Relaxed structures from a DFT study of C on O's site next to Ti on Zr's site in ZrO2 (P21/c)

They can include metastable forms and reference structures, such as a clean host or a free molecule. Learned potentials proposed many of the starting structures, and made any amorphous part.

A periodic cell (CO95TiZr47, charge +4), relaxed in HSE06:
144
Lattice="-4.2653 -10.3944 -5.2491 4.2653 -10.3944 5.2491 -11.1837 5.1972 5.2491" pbc="T T T"
Zr -3.314 -10.127 -3.633
O -4.932 -9.041 -2.752
O -4.468 -11.71 -2.527
O -4.486 -6.525 -2.524
O -7.718 -9.446 -1.918
O -2.612 -4.245 -1.857
O -2.639 -14.734 -1.814
O -2.6 -9.495 -1.796
Zr -6.047 -10.595 -1.544
Zr -6.084 -5.463 -1.549
Zr -3.825 -13.201 -1.095
Zr -8.963 -8.024 -1.104
Zr -3.817 -7.982 -1.086
O -2.076 -17.395 -0.868
O -7.251 -12.059 -0.784
O -2.105 -12.128 -0.813
O -12.372 -6.969 -0.813
O -7.274 -6.891 -0.771
O -2.104 -6.866 -0.764
O -0.111 -19.514 -0.114
O -5.396 -14.328 -0.105
O -0.209 -14.322 -0.121
O -10.519 -9.139 -0.111
O -5.354 -9.124 -0.125
O -0.262 -9.135 -0.105
O -5.417 -3.964 -0.132
O -10.562 -3.93 -0.108
O -0.248 -3.9 -0.126
O -4.901 -11.652 0.102
O -10.081 -6.46 0.118
O -4.924 -6.461 0.103
O -3.038 -3.443 0.719
O -3.078 -13.886 0.801
O -8.17 -8.727 0.753
O -3.02 -8.659 0.81
O -8.209 -3.509 0.776
O -13.339 -3.402 0.861
Zr -1.349 -17.993 1.08
Zr -1.389 -12.802 1.081
Zr -6.468 -12.744 1.096
Zr -11.623 -7.599 1.1
Zr -6.489 -7.578 1.093
Zr -1.357 -7.521 1.095
Zr -11.6 -2.382 1.139
Zr -6.51 -2.393 1.099
Zr -1.318 -2.391 1.133
Zr 0.765 -10.216 1.373
Zr 0.909 -15.364 1.532
Zr -9.382 -10.169 1.517
Zr -4.224 -10.165 1.505
Zr -9.402 -4.991 1.535
Zr -4.26 -4.959 1.505
Zr 0.898 -4.988 1.535
Zr -4.25 0.206 1.509
Zr -4.288 -15.354 1.562
O -2.592 -16.558 1.805
O -2.49 -11.232 1.804
O -12.824 -6.082 1.825
O -2.556 -6.052 1.824
O -7.68 -0.916 1.844
O -2.534 -0.924 1.804
O -7.684 -11.29 1.856
O -7.724 -6.144 1.884
O -0.716 -14.283 2.493
O -5.864 -14.243 2.536
O -10.967 -9.083 2.51
O -5.789 -9.054 2.505
O -10.966 -3.875 2.529
O -5.829 -3.856 2.487
O -0.689 -3.819 2.503
O -5.826 1.319 2.518
O -0.359 -9.069 2.627
O -10.51 -11.726 2.737
O -5.326 -11.714 2.726
O -0.233 -11.745 2.725
O -10.507 -6.554 2.742
O -5.35 -6.515 2.72
O -5.346 -1.328 2.737
O -5.393 -16.927 2.76
O -0.269 -6.483 2.752
O -10.505 -1.353 2.759
O -3.504 -14.701 3.395
C 2.699 -11.347 3.431
O -8.596 -9.457 3.398
O -3.445 -9.471 3.406
O -8.64 -4.284 3.415
O -3.503 -4.261 3.391
O -8.625 0.82 3.428
O -8.91 -14.891 3.569
Zr -12.097 -10.595 3.7
Zr -6.878 -10.581 3.684
Zr -1.792 -10.626 3.743
Zr -12.086 -5.441 3.695
Zr -6.935 -5.401 3.708
Zr -1.834 -5.362 3.721
Zr -12.094 -0.204 3.713
Zr -6.903 -0.243 3.74
Zr -6.951 -15.823 3.762
Zr 0.301 -13.284 4.107
Zr -9.824 -8.027 4.148
Zr -4.652 -7.987 4.116
Zr -4.69 -2.776 4.14
Zr -9.781 2.27 4.147
Zr -4.706 -13.216 4.153
Zr -9.763 -13.02 4.2
Zr -9.838 -2.818 4.155
O 2.07 -11.985 4.312
Zr 0.344 -7.837 4.267
O -8.057 -12.099 4.447
O -2.976 -12.107 4.44
O -2.972 -6.881 4.47
O -8.137 -1.743 4.488
O -8.201 -6.779 4.617
O -6.266 -9.09 5.122
O -6.245 -3.922 5.105
O -1.147 -9.112 5.163
O -0.652 -11.675 5.349
O -10.985 -6.47 5.334
O -5.786 -6.456 5.318
O -10.841 3.941 5.335
O -10.969 -11.653 5.353
O -5.776 -11.637 5.36
O -0.659 -6.465 5.386
O -10.951 -1.262 5.378
O -5.807 -1.27 5.372
O 1.289 -8.822 5.856
O -9.045 -8.701 6.025
O -9.077 1.676 6.047
O -3.963 -8.668 6.059
O -9.075 -3.616 6.125
O -3.927 -3.456 6.064
Zr -7.289 -7.681 6.277
Zr -7.381 -2.393 6.348
Zr -2.267 -7.596 6.391
Zr -5.08 -4.975 6.652
Zr -5.104 -10.214 6.774
O -8.565 -11.265 7.086
O -3.4 -6.024 7.076
O -8.586 -0.91 7.077
O -8.815 -6.271 7.438
O -6.708 -3.904 7.721
O -6.683 -9.1 7.754
O -6.135 -6.609 7.897
Ti -6.66 -5.236 9.124

A periodic cell (CO95TiZr47, charge +2), relaxed in HSE06:
144
Lattice="-4.2653 -10.3944 -5.2491 4.2653 -10.3944 5.2491 -11.1837 5.1972 5.2491" pbc="T T T"
Zr -3.35 -10.16 -3.711
O -4.931 -9.055 -2.756
O -4.467 -11.728 -2.506
O -4.475 -6.527 -2.501
O -7.747 -9.505 -1.863
O -2.568 -4.207 -1.875
O -2.623 -14.743 -1.806
O -2.603 -9.484 -1.841
Zr -6.046 -10.604 -1.54
Zr -6.06 -5.429 -1.534
Zr -3.811 -13.217 -1.086
Zr -8.956 -8.027 -1.105
Zr -3.806 -8.001 -1.092
O -2.061 -17.429 -0.874
O -7.246 -12.083 -0.803
O -2.104 -12.107 -0.803
O -12.417 -6.888 -0.775
O -7.261 -6.888 -0.784
O -2.106 -6.87 -0.767
O -0.174 -19.54 -0.121
O -5.382 -14.356 -0.117
O -0.217 -14.316 -0.127
O -10.531 -9.129 -0.117
O -5.368 -9.128 -0.13
O -0.232 -9.132 -0.106
O -10.535 -3.926 -0.115
O -5.382 -3.936 -0.13
O -0.245 -3.914 -0.118
O -4.924 -11.663 0.112
O -10.074 -6.463 0.121
O -4.924 -6.454 0.125
O -3 -3.408 0.674
O -3.071 -13.887 0.793
O -8.178 -8.716 0.754
O -3.03 -8.682 0.792
O -13.333 -3.483 0.795
O -8.186 -3.526 0.771
Zr -1.34 -17.985 1.097
Zr -6.489 -12.765 1.096
Zr -1.384 -12.78 1.083
Zr -11.635 -7.58 1.104
Zr -6.494 -7.568 1.101
Zr -1.34 -7.562 1.102
Zr -11.632 -2.373 1.114
Zr -6.497 -2.387 1.096
Zr -1.289 -2.415 1.155
Zr -4.261 -15.379 1.535
Zr 0.904 -15.374 1.518
Zr -9.393 -10.166 1.518
Zr -4.261 -10.164 1.515
Zr 0.846 -10.219 1.494
Zr -9.401 -4.98 1.533
Zr 0.917 -4.995 1.534
Zr -4.236 -4.943 1.497
Zr -4.251 0.199 1.513
O -2.535 -16.49 1.801
O -2.578 -11.274 1.818
O -12.851 -6.094 1.834
O -2.538 -6.062 1.816
O -2.51 -0.893 1.756
O -7.705 -11.306 1.851
O -7.732 -6.152 1.903
O -7.7 -0.92 1.857
O -5.827 -14.253 2.508
O -0.68 -14.271 2.491
O -10.976 -9.078 2.509
O -0.523 -9.059 2.539
O -5.82 -9.042 2.51
O -10.967 -3.869 2.515
O -5.814 -3.861 2.494
O -0.663 -3.843 2.509
O -5.825 1.322 2.51
O -5.365 -16.927 2.738
O -10.504 -11.737 2.738
O -5.366 -11.715 2.746
O -0.329 -11.746 2.694
O -5.355 -6.502 2.749
O -5.355 -1.332 2.733
O -10.524 -6.539 2.75
O -0.235 -6.525 2.759
O -10.515 -1.342 2.764
O -3.459 -4.247 3.349
O -8.644 -14.687 3.408
O -3.489 -14.692 3.394
O -3.479 -9.461 3.399
O -8.602 -9.428 3.375
O -8.628 -4.272 3.407
O -8.633 0.886 3.429
O 1.716 -10.044 3.631
Zr -6.932 -15.811 3.732
C 2.023 -11.452 3.662
Zr -12.077 -10.621 3.715
Zr -6.928 -10.6 3.718
Zr -1.825 -10.622 3.725
Zr -12.09 -5.416 3.712
Zr -6.937 -5.408 3.738
Zr -1.803 -5.413 3.72
Zr -12.09 -0.213 3.726
Zr -6.928 -0.232 3.735
Zr -4.705 -13.218 4.147
Zr 0.381 -13.211 4.072
Zr -4.693 -7.996 4.146
Zr -4.686 -2.806 4.138
Zr -9.808 -13.183 4.152
Zr -9.837 -8.016 4.159
Zr 0.417 -7.977 4.22
Zr -9.843 -2.824 4.161
Zr -9.826 2.365 4.154
O -8.141 -12.056 4.484
O -3.004 -12.088 4.466
O -2.993 -6.875 4.474
O -8.147 -1.722 4.493
O -8.224 -6.754 4.649
O -6.28 -9.102 5.143
O -1.132 -9.144 5.135
O -6.249 -3.931 5.125
O -0.657 -11.67 5.345
O -11.039 3.932 5.329
O -10.975 -11.654 5.363
O -5.802 -11.648 5.375
O -10.969 -6.454 5.375
O -5.816 -6.474 5.384
O -0.627 -6.51 5.353
O -10.948 -1.267 5.385
O -5.803 -1.267 5.363
O -9.038 -8.752 5.991
O -3.934 -8.703 6.036
O 1.197 -8.673 6.043
O -3.912 -3.507 6.011
O -9.059 -3.599 6.118
O -9.101 1.714 6.053
Zr -7.351 -7.631 6.36
Zr -2.237 -7.596 6.364
Zr -7.362 -2.39 6.355
Zr -5.119 -10.191 6.783
Zr -5.107 -4.972 6.759
O -8.588 -11.3 7.115
O -3.429 -6.104 7.095
O -8.57 -0.9 7.076
O -8.797 -6.416 7.504
O -6.72 -3.885 7.746
O -6.681 -9.065 7.765
O -6.24 -6.507 8.003
Ti -7.441 -5.323 9.038

A periodic cell (CO95TiZr47, charge -2), relaxed in HSE06:
144
Lattice="-4.2653 -10.3944 -5.2491 4.2653 -10.3944 5.2491 -11.1837 5.1972 5.2491" pbc="T T T"
Zr -3.362 -10.187 -3.715
O -4.936 -9.054 -2.75
O -4.489 -11.725 -2.502
O -4.474 -6.532 -2.499
O -2.604 -14.682 -1.839
O -7.787 -9.518 -1.839
O -2.609 -9.493 -1.83
O -2.615 -4.3 -1.828
Zr -6.127 -10.571 -1.537
Zr -6.066 -5.435 -1.521
Zr -3.822 -13.2 -1.099
Zr -3.813 -8.021 -1.1
Ti -9.033 -7.772 -0.886
O -2.094 -17.289 -0.799
O -7.244 -12.123 -0.788
O -2.113 -12.088 -0.775
O -12.477 -6.86 -0.782
O -7.26 -6.916 -0.798
O -2.103 -6.9 -0.789
O -0.229 -19.525 -0.126
O -5.38 -14.334 -0.124
O -0.232 -14.321 -0.124
O -10.503 -9.136 -0.133
O -5.367 -9.129 -0.121
O -0.223 -9.126 -0.118
O -10.549 -3.867 -0.125
O -5.382 -3.94 -0.12
O -0.255 -3.932 -0.12
O -4.923 -11.664 0.139
C -9.986 -6.494 0.076
O -4.922 -6.463 0.12
O -3.054 -13.892 0.788
O -8.176 -8.689 0.775
O -3.042 -8.696 0.791
O -13.357 -3.485 0.799
O -8.187 -3.492 0.777
O -3.06 -3.492 0.798
Zr -1.337 -17.97 1.094
Zr -6.483 -12.779 1.103
Zr -1.352 -12.776 1.103
Zr -11.596 -7.557 1.067
Zr -6.507 -7.576 1.089
Zr -1.336 -7.575 1.094
Zr -11.636 -2.383 1.097
Zr -6.493 -2.369 1.104
Zr -1.348 -2.371 1.108
Zr -4.252 -15.396 1.525
Zr 0.895 -15.37 1.53
Zr -4.253 -10.177 1.523
Zr 0.899 -10.172 1.523
Zr -9.386 -10.149 1.49
Zr -9.41 -4.977 1.512
Zr -4.258 -4.982 1.529
Zr 0.905 -4.964 1.52
Zr -4.258 0.269 1.581
O -2.52 -16.473 1.822
O -7.684 -11.289 1.828
O -2.544 -11.291 1.842
O -2.541 -6.092 1.827
O -7.711 -0.916 1.837
O -2.552 -0.898 1.825
O -12.857 -6.097 1.857
O -7.654 -6.073 1.852
O -5.918 1.267 2.435
O -5.802 -14.271 2.5
O -0.673 -14.253 2.506
O -10.952 -9.066 2.503
O -5.816 -9.062 2.5
O -0.669 -9.061 2.497
O -10.98 -3.855 2.513
O -5.817 -3.866 2.508
O -0.674 -3.862 2.505
O -5.321 -16.991 2.699
O -10.51 -11.734 2.74
O -0.216 -6.536 2.738
O -10.518 -1.334 2.747
O -5.364 -11.734 2.753
O -0.216 -11.726 2.754
O -10.523 -6.525 2.788
O -5.342 -6.533 2.753
O -5.365 -1.352 2.752
O -8.644 -14.692 3.419
O -3.481 -14.696 3.407
O -8.628 -9.485 3.401
O -3.489 -9.5 3.414
O 1.658 -9.502 3.412
O -3.492 -4.31 3.416
O -8.645 0.894 3.407
O -8.631 -4.299 3.455
Zr -6.869 -15.859 3.738
Zr -12.074 -10.608 3.712
Zr -6.936 -10.612 3.722
Zr -1.778 -10.612 3.735
Zr -12.083 -5.419 3.724
Zr -6.931 -5.416 3.728
Zr -1.784 -5.426 3.723
Zr -12.086 -0.217 3.722
Zr -6.892 -0.178 3.717
Zr -9.832 -13.226 4.143
Zr -9.844 -8.016 4.144
Zr 0.463 -8.013 4.145
Zr -4.692 -13.223 4.155
Zr 0.446 -13.209 4.161
Zr -4.69 -8.015 4.151
Zr -9.823 -2.812 4.151
Zr -4.694 -2.822 4.155
Zr -9.837 2.373 4.159
O -8.145 -12.079 4.463
O -2.987 -12.089 4.459
O 2.157 -12.099 4.457
O -8.135 -6.902 4.464
O -2.98 -6.906 4.453
O -8.126 -1.69 4.467
O -6.275 -9.123 5.122
O -1.102 -9.115 5.109
O -6.254 -3.931 5.137
O -0.646 -6.461 5.349
O -0.665 -11.652 5.377
O -10.957 -11.649 5.371
O -5.807 -11.642 5.37
O -10.964 -6.462 5.386
O -5.804 -6.463 5.376
O -10.955 -1.258 5.368
O -5.788 -1.268 5.371
O -10.974 3.934 5.376
O -9.087 -8.693 6.04
O -3.947 -8.696 6.029
O 1.226 -8.679 6.025
O -3.922 -3.506 6.044
O -9.088 1.67 6.009
O -9.086 -3.482 6.055
Zr -7.373 -7.577 6.347
Zr -7.366 -2.371 6.344
Zr -2.209 -7.603 6.363
Zr -5.13 -10.175 6.777
Zr -5.112 -4.985 6.8
O -8.583 -11.284 7.087
O -8.585 -6.096 7.081
O -3.424 -6.124 7.089
O -8.578 -0.897 7.089
O -6.714 -9.065 7.748
O -6.711 -3.869 7.751
O -6.265 -6.536 7.992
Zr -7.819 -5.42 8.973

A periodic cell (CO95TiZr47, charge +4), relaxed in DD-r2SCAN (20.6% exact exchange):
144
Lattice="-4.2734 -10.3983 -5.2344 4.2734 -10.3983 5.2344 -11.1317 5.1992 5.2344" pbc="T T T"
Zr -3.321 -10.141 -3.62
O -4.936 -9.046 -2.737
O -4.459 -11.721 -2.522
O -4.476 -6.532 -2.521
O -7.72 -9.475 -1.89
O -2.66 -14.77 -1.784
O -2.619 -9.527 -1.767
O -2.625 -4.268 -1.834
Zr -6.036 -10.599 -1.535
Zr -6.073 -5.464 -1.543
Zr -3.82 -13.205 -1.091
Zr -8.946 -8.025 -1.098
Zr -3.812 -7.984 -1.082
O -2.054 -17.434 -0.888
O -2.085 -12.163 -0.832
O -7.218 -12.092 -0.797
O -12.323 -6.999 -0.831
O -7.24 -6.92 -0.787
O -2.084 -6.898 -0.781
O -0.118 -19.528 -0.104
O -5.389 -14.34 -0.098
O -0.219 -14.333 -0.112
O -10.499 -9.149 -0.104
O -5.347 -9.133 -0.117
O -0.269 -9.144 -0.096
O -5.41 -3.971 -0.123
O -10.538 -3.94 -0.1
O -0.256 -3.907 -0.121
O -4.881 -11.658 0.098
O -10.047 -6.464 0.114
O -4.904 -6.464 0.099
O -3.04 -3.434 0.735
O -3.087 -13.867 0.823
O -8.164 -8.71 0.774
O -3.03 -8.64 0.833
O -8.2 -3.491 0.794
O -13.317 -3.385 0.879
Zr -1.337 -18.009 1.079
Zr -6.446 -12.758 1.097
Zr -1.38 -12.815 1.08
Zr -11.587 -7.611 1.099
Zr -6.465 -7.591 1.091
Zr -1.347 -7.536 1.097
Zr -11.563 -2.392 1.137
Zr -6.488 -2.401 1.099
Zr -1.312 -2.398 1.131
Zr 0.767 -10.23 1.373
Zr 0.91 -15.378 1.528
Zr -9.353 -10.182 1.514
Zr -4.207 -10.179 1.501
Zr -9.372 -5 1.532
Zr -4.244 -4.971 1.504
Zr 0.898 -4.997 1.532
Zr -4.235 0.196 1.509
Zr -4.272 -15.37 1.558
O -2.563 -16.548 1.78
O -7.637 -11.272 1.831
O -2.451 -11.209 1.776
O -12.763 -6.062 1.8
O -2.523 -6.036 1.801
O -7.635 -0.893 1.818
O -2.509 -0.911 1.79
O -7.68 -6.128 1.861
O -5.845 -14.251 2.537
O -0.712 -14.29 2.494
O -10.936 -9.088 2.511
O -5.771 -9.059 2.503
O -10.935 -3.877 2.529
O -5.809 -3.859 2.487
O -0.685 -3.824 2.504
O -5.809 1.319 2.518
O -0.363 -9.081 2.623
O -5.362 -16.938 2.748
O -0.212 -11.755 2.717
O -10.463 -11.734 2.726
O -5.293 -11.725 2.715
O -10.461 -6.561 2.731
O -5.319 -6.524 2.71
O -0.25 -6.495 2.74
O -10.459 -1.358 2.746
O -5.317 -1.335 2.728
O -3.498 -14.735 3.406
C 2.704 -11.352 3.421
O -8.575 -9.488 3.412
O -3.444 -9.508 3.421
O -8.619 -4.308 3.422
O -3.5 -4.294 3.408
O -8.61 0.79 3.443
O -8.882 -14.921 3.583
Zr -12.05 -10.599 3.692
Zr -6.844 -10.585 3.677
Zr -1.77 -10.627 3.734
Zr -12.038 -5.441 3.688
Zr -6.901 -5.4 3.698
Zr -1.811 -5.366 3.714
Zr -12.045 -0.204 3.705
Zr -6.871 -0.242 3.732
Zr -6.917 -15.828 3.753
Zr 0.313 -13.289 4.1
Zr -4.678 -13.22 4.141
Zr -9.785 -8.029 4.138
Zr -4.627 -7.991 4.106
Zr -9.797 -2.817 4.145
Zr -4.663 -2.776 4.13
Zr -9.74 2.274 4.135
Zr -9.72 -13.027 4.184
O 2.089 -12.009 4.295
Zr 0.366 -7.845 4.25
O -7.997 -12.14 4.409
O -2.932 -12.142 4.406
O -2.929 -6.913 4.439
O -8.082 -1.768 4.459
O -8.153 -6.796 4.594
O -6.235 -9.1 5.113
O -6.215 -3.929 5.099
O -1.129 -9.12 5.153
O -10.911 -11.658 5.334
O -0.624 -11.68 5.333
O -5.735 -11.644 5.342
O -10.929 -6.475 5.315
O -5.747 -6.46 5.301
O -10.786 3.939 5.32
O -0.63 -6.469 5.366
O -10.892 -1.265 5.36
O -5.765 -1.272 5.354
O 1.297 -8.815 5.859
O -9.013 -8.688 6.027
O -3.948 -8.65 6.067
O -9.034 -3.609 6.125
O -3.913 -3.437 6.073
O -9.048 1.7 6.053
Zr -7.25 -7.686 6.267
Zr -7.335 -2.402 6.334
Zr -2.236 -7.606 6.375
Zr -5.041 -4.986 6.632
Zr -5.068 -10.225 6.755
O -8.497 -11.251 7.046
O -3.347 -6.008 7.039
O -8.52 -0.891 7.039
O -8.753 -6.273 7.414
O -6.643 -9.101 7.739
O -6.657 -3.903 7.709
O -6.086 -6.612 7.875
Ti -6.609 -5.236 9.105

A periodic cell (CO95TiZr47, charge +2), relaxed in DD-r2SCAN (20.6% exact exchange):
144
Lattice="-4.2734 -10.3983 -5.2344 4.2734 -10.3983 5.2344 -11.1317 5.1992 5.2344" pbc="T T T"
Zr -3.356 -10.17 -3.702
O -4.934 -9.056 -2.744
O -4.456 -11.735 -2.507
O -4.463 -6.531 -2.501
O -2.577 -4.218 -1.856
O -2.641 -14.774 -1.78
O -7.747 -9.53 -1.842
O -2.62 -9.512 -1.816
Zr -6.034 -10.603 -1.536
Zr -6.048 -5.426 -1.533
Zr -3.806 -13.217 -1.086
Zr -8.936 -8.026 -1.105
Zr -3.801 -7.999 -1.091
O -2.038 -17.461 -0.894
O -7.212 -12.11 -0.82
O -2.083 -12.138 -0.824
O -12.367 -6.914 -0.794
O -7.227 -6.912 -0.803
O -2.087 -6.893 -0.785
O -0.181 -19.552 -0.117
O -5.374 -14.363 -0.113
O -0.225 -14.324 -0.122
O -10.509 -9.134 -0.112
O -5.361 -9.133 -0.126
O -0.238 -9.137 -0.101
O -10.513 -3.929 -0.111
O -5.373 -3.939 -0.126
O -0.252 -3.915 -0.116
O -4.902 -11.665 0.104
O -10.037 -6.464 0.113
O -4.902 -6.454 0.117
O -3 -3.396 0.686
O -3.078 -13.866 0.81
O -8.167 -8.7 0.766
O -3.037 -8.66 0.809
O -13.311 -3.46 0.812
O -8.174 -3.509 0.782
Zr -1.329 -17.998 1.092
Zr -6.463 -12.776 1.092
Zr -1.375 -12.79 1.08
Zr -11.596 -7.588 1.1
Zr -6.469 -7.577 1.096
Zr -1.33 -7.571 1.098
Zr -11.594 -2.378 1.109
Zr -6.475 -2.393 1.092
Zr -1.281 -2.419 1.151
Zr -4.243 -15.392 1.526
Zr 0.906 -15.383 1.512
Zr -9.361 -10.175 1.512
Zr -4.245 -10.173 1.508
Zr 0.847 -10.228 1.491
Zr -9.371 -4.987 1.526
Zr -4.217 -4.952 1.494
Zr 0.919 -5.002 1.528
Zr -4.233 0.194 1.507
O -2.483 -0.876 1.736
O -2.502 -16.473 1.772
O -7.659 -11.289 1.827
O -2.543 -11.251 1.787
O -12.789 -6.072 1.807
O -2.504 -6.043 1.792
O -7.656 -0.9 1.832
O -7.69 -6.138 1.881
O -5.807 -14.257 2.505
O -0.675 -14.275 2.488
O -10.942 -9.079 2.507
O -0.525 -9.068 2.532
O -5.801 -9.042 2.506
O -10.934 -3.868 2.513
O -5.794 -3.861 2.49
O -0.657 -3.845 2.507
O -5.805 1.324 2.505
O -5.331 -16.937 2.723
O -0.312 -11.755 2.682
O -10.456 -11.743 2.725
O -5.332 -11.722 2.73
O -10.476 -6.542 2.737
O -5.321 -6.505 2.734
O -0.213 -6.536 2.743
O -10.467 -1.343 2.748
O -5.323 -1.335 2.72
O -8.623 -14.715 3.419
O -3.482 -14.721 3.4
O -3.476 -9.49 3.408
O -8.577 -9.447 3.381
O -8.603 -4.288 3.408
O -3.451 -4.273 3.359
O -8.612 0.863 3.438
O 1.705 -10.041 3.639
Zr -6.896 -15.813 3.72
C 2.027 -11.448 3.669
Zr -12.028 -10.62 3.705
Zr -6.892 -10.599 3.706
Zr -1.804 -10.62 3.713
Zr -12.041 -5.413 3.702
Zr -6.901 -5.403 3.725
Zr -1.777 -5.414 3.709
Zr -12.039 -0.207 3.715
Zr -6.893 -0.228 3.724
Zr -9.767 -13.184 4.139
Zr -4.676 -13.219 4.132
Zr 0.39 -13.212 4.064
Zr -9.795 -8.013 4.147
Zr -4.664 -7.995 4.134
Zr -9.8 -2.819 4.147
Zr -4.657 -2.802 4.125
Zr -9.782 2.371 4.141
Zr 0.443 -7.987 4.198
O -2.961 -12.116 4.43
O -2.951 -6.9 4.44
O -8.085 -12.081 4.451
O -8.092 -1.742 4.464
O -8.177 -6.762 4.628
O -6.25 -9.107 5.132
O -1.111 -9.15 5.121
O -6.217 -3.934 5.115
O -10.916 -11.657 5.341
O -0.631 -11.673 5.326
O -0.596 -6.511 5.33
O -5.759 -1.266 5.343
O -10.978 3.934 5.306
O -5.757 -11.651 5.352
O -10.912 -6.455 5.355
O -5.773 -6.474 5.363
O -10.888 -1.265 5.363
O -9.003 -8.734 5.989
O -3.915 -8.685 6.037
O 1.204 -8.655 6.044
O -3.895 -3.485 6.014
O -9.02 -3.587 6.115
O -9.07 1.738 6.057
Zr -7.306 -7.633 6.346
Zr -2.202 -7.604 6.343
Zr -7.315 -2.396 6.337
Zr -5.067 -4.978 6.739
Zr -5.08 -10.198 6.762
O -8.503 -0.879 7.037
O -8.52 -11.282 7.076
O -3.374 -6.084 7.054
O -8.734 -6.401 7.493
O -6.638 -9.064 7.747
O -6.678 -3.886 7.729
O -6.187 -6.508 7.977
Ti -7.386 -5.324 9.014

A periodic cell (CO95TiZr47, charge -2), relaxed in DD-r2SCAN (20.6% exact exchange):
144
Lattice="-4.2734 -10.3983 -5.2344 4.2734 -10.3983 5.2344 -11.1317 5.1992 5.2344" pbc="T T T"
Zr -3.367 -10.197 -3.704
O -4.939 -9.056 -2.736
O -4.48 -11.732 -2.5
O -4.463 -6.538 -2.499
O -2.619 -14.712 -1.815
O -7.789 -9.539 -1.811
O -2.625 -9.521 -1.805
O -2.631 -4.326 -1.802
Zr -6.112 -10.571 -1.53
Zr -6.053 -5.434 -1.517
Zr -3.815 -13.2 -1.096
Zr -3.807 -8.02 -1.097
Ti -9.007 -7.785 -0.902
O -2.073 -17.321 -0.819
O -7.209 -12.15 -0.807
O -2.093 -12.116 -0.792
O -12.431 -6.883 -0.801
O -7.23 -6.944 -0.819
O -2.082 -6.927 -0.807
O -0.235 -19.536 -0.12
O -5.371 -14.342 -0.118
O -0.238 -14.33 -0.117
O -10.48 -9.145 -0.125
O -5.357 -9.135 -0.115
O -0.23 -9.133 -0.112
O -10.524 -3.872 -0.12
O -5.374 -3.946 -0.113
O -0.263 -3.937 -0.113
O -4.902 -11.666 0.131
C -9.948 -6.5 0.065
O -4.902 -6.465 0.112
O -3.058 -13.874 0.805
O -8.161 -8.681 0.787
O -3.046 -8.675 0.81
O -13.331 -3.466 0.816
O -8.175 -3.472 0.794
O -3.066 -3.469 0.818
Zr -1.326 -17.983 1.09
Zr -6.458 -12.79 1.1
Zr -1.342 -12.786 1.101
Zr -11.555 -7.565 1.062
Zr -6.485 -7.586 1.083
Zr -1.326 -7.583 1.09
Zr -11.596 -2.39 1.094
Zr -6.467 -2.377 1.101
Zr -1.34 -2.377 1.106
Zr -4.234 -15.408 1.519
Zr 0.897 -15.382 1.525
Zr -9.354 -10.16 1.485
Zr -4.235 -10.186 1.519
Zr 0.901 -10.182 1.518
Zr -9.378 -4.989 1.505
Zr -4.242 -4.991 1.523
Zr 0.908 -4.971 1.514
Zr -4.241 0.264 1.577
O -2.487 -16.456 1.794
O -7.638 -11.275 1.804
O -2.511 -11.272 1.817
O -12.799 -6.082 1.835
O -7.608 -6.055 1.828
O -2.509 -6.07 1.8
O -7.662 -0.892 1.81
O -2.52 -0.871 1.801
O -5.889 1.283 2.448
O -5.78 -14.273 2.497
O -0.667 -14.258 2.505
O -10.916 -9.068 2.502
O -5.796 -9.064 2.499
O -0.665 -9.063 2.497
O -10.945 -3.857 2.511
O -5.797 -3.864 2.507
O -0.668 -3.861 2.504
O -5.283 -16.997 2.681
O -10.46 -11.741 2.726
O -5.329 -11.74 2.739
O -0.197 -11.734 2.74
O -5.308 -6.538 2.739
O -0.196 -6.541 2.723
O -5.332 -1.352 2.738
O -10.468 -1.338 2.732
O -10.474 -6.53 2.774
O -8.619 -14.719 3.427
O -3.472 -14.724 3.414
O -8.605 -9.511 3.41
O -3.483 -9.528 3.425
O 1.651 -9.53 3.422
O -3.485 -4.336 3.426
O -8.623 0.87 3.417
O -8.61 -4.327 3.466
Zr -6.831 -15.861 3.726
Zr -12.022 -10.608 3.701
Zr -6.898 -10.612 3.711
Zr -1.756 -10.612 3.725
Zr -12.032 -5.418 3.714
Zr -6.895 -5.414 3.718
Zr -1.762 -5.422 3.711
Zr -12.035 -0.213 3.712
Zr -6.859 -0.175 3.71
Zr -9.787 -13.227 4.131
Zr -4.662 -13.223 4.143
Zr 0.459 -13.21 4.15
Zr -9.8 -8.016 4.133
Zr -4.66 -8.013 4.139
Zr 0.477 -8.011 4.132
Zr -9.78 -2.81 4.138
Zr -4.665 -2.819 4.142
Zr -9.795 2.378 4.147
O -8.088 -12.106 4.433
O -2.941 -12.119 4.425
O 2.185 -12.128 4.425
O -8.077 -6.929 4.432
O -2.935 -6.933 4.418
O -8.069 -1.716 4.434
O -6.242 -9.13 5.114
O -1.086 -9.122 5.104
O -6.223 -3.937 5.128
O -10.896 -11.653 5.349
O -5.76 -11.646 5.348
O -0.615 -6.461 5.325
O -10.894 -1.258 5.345
O -5.744 -1.269 5.35
O -0.633 -11.654 5.357
O -10.903 -6.464 5.365
O -5.758 -6.464 5.355
O -10.916 3.937 5.355
O -9.053 -8.675 6.043
O -3.926 -8.676 6.033
O 1.231 -8.661 6.027
O -3.904 -3.485 6.045
O -9.055 1.692 6.01
O -9.053 -3.461 6.057
Zr -7.326 -7.586 6.33
Zr -2.174 -7.608 6.344
Zr -7.319 -2.379 6.327
Zr -5.089 -10.184 6.758
Zr -5.072 -4.992 6.78
O -8.514 -11.266 7.048
O -8.516 -6.076 7.041
O -3.368 -6.102 7.047
O -8.508 -0.875 7.048
O -6.672 -9.067 7.733
O -6.669 -3.868 7.735
O -6.208 -6.54 7.964
Zr -7.76 -5.417 8.948
